DFT results

[GGA-PBEsol] In5Co4Fe in P4/mmm, tetragonal, uniaxial [110] strain of +0.8%: V/N = 14.8 A^3/atom
[Stillinger-Weber (force field)] ordered HgS0.2Te0.8 in Imm2, orthorhombic, (010) in-plane biaxial strain of +2%: V/N = 32.3 A^3/atom
[GGA-PBEsol] Mg6Ba2Si2Ge in Cm, monoclinic: V/N = 25.3 A^3/atom
[GAM] cubic perovskite barium metasilicate in Pm-3m, cubic (remark: doubtful): hole effective mass m_h* harmonically averaged over directions = 0.994 m₀
[r²SCAN] W3VSi8 in Cmmm: V/N = 13.2 A^3/atom
[r²SCAN] NiLiC2O6 in R-3, rhombohedral: V/N = 8.8 A^3/atom
[GGA-PBEsol] sodium carbide in P-6m2, hexagonal: E_form = 2.39 eV atom⁻¹ [expt.: Na2C2 (I41/acd): formation enthalpy 4.1 kcal/mol]
[r²SCAN] Ta2Zr2C3 in C2/m, monoclinic, at 3 gigapascals: V/N = 13.5 A^3/atom
[LDA] AlPdMg2 in P4/mmm, tetragonal, uniaxial ε_[100] = -3.6%, ε_⊥ = 0: density of states N(E) averaged over approximately E_F ± 0.2 eV = 0.335 states/eV per atom, avg. Fermi velocity v_F = 9.182 10⁵ m/s, strain-induced change in total energy = 7.268 meV per atom, axial stress under uniaxial loading (tensile positive) = -3.921 GPa
[GGA-PBEsol] Mn2FeCoC4 in I-4: total magnetic moment per atom = 0.12 μB/atom
[PBEsol+DMFT] NiAs-type titanium monotelluride: calculated band gap = 0.00 eV
[r²SCAN] InMg2NaSe4 in Aem2, orthorhombic: conduction-band effective mass = 0.23 m₀
[r²SCAN] ordered ScSe0.2Te0.8 in R-3m, rhombohedral: density ρ = 5.529 g/cm3, avg. NN distance r_NN = 2.864 Å, cell length a = 4.098 Å, c-axis lattice parameter = 50.44 Å, average distance from the Te site to its 6 nearest neighbors = 2.954 Å
[TPSS] AlGa2B2Sb5 in R3m, rhombohedral: calculated band gap = 0.00 eV
[GGA-PBEsol] AgAu3Pb in C2/c: compression modulus = 110 GPa
[PET-OMat-S (machine-learned potential)] Al6InBN8 in P3m1, trigonal: E_form = -1.05 eV atom⁻¹
[GGA-PBEsol] TaPt2Ni in I4/mmm, +2% uniaxial strain along [001]: density of states N(E) averaged over approximately E_F ± 0.2 eV = 0.409 states/eV per atom, avg. Fermi velocity v_F = 5.040 10⁵ m/s, strain-induced change in total energy = 4.672 meV per atom, axial stress under uniaxial loading (tensile positive) = 5.361 GPa
[HSE06+D3(BJ)] C8H7SbTe2 in P21, monoclinic, (001) in-plane biaxial strain of -1%: calculated smallest valence-to-conduction band gap at the same k-point = 1.147 eV
[HSE] cubic zinc peroxide, uniaxial ε_[110] = +3%, ε_⊥ = 0: E_onset (α = 10 μm⁻¹) = 4.678 eV, reflectivity at 589 nm = 8.973 %, RI at 589 nm = 1.855, extinction coefficient k at 589 nm = 0.000, RI at 193 nm = 2.018, extinction coefficient k at 193 nm = 0.276
[r²SCANh] ZnV2O2F8 in C2/m, at 1 GPa: calculated smallest valence-to-conduction band gap at the same k-point = 4.605 eV
[HSE] CrP2 in P-6m2: V/N = 13.8 A^3/atom
[HSEsol] Mg2CdHgSe4 in I-42m: calculated band gap = 1.91 eV
[TM] Ti3Cu2In3 in P-62m, -0.8% biaxial strain in the (0001) plane: density of states N(E) averaged over approximately E_F ± 0.2 eV = 0.711 states/eV per atom, spin polarization near the Fermi level = -42.28 %, highest spin moment of any atom = 0.184 μB
[MACE-MPA-0 (machine-learned potential)] Ni3AuSn2 in P3m1: Voigt–Reuss–Hill shear modulus = 42.10 GPa, VRH-averaged elastic modulus E = 111.4 GPa, largest normal-mode wavenumber at the simulation cell's Brillouin-zone center = 249.8 cm⁻¹, energy relative to the P6/mmm ordering with 67% unlike pairs = -37.19 meV per atom, isotropic Poisson ratio (VRH) = 0.323, v_L (polycrystal) = 4.019 km s⁻¹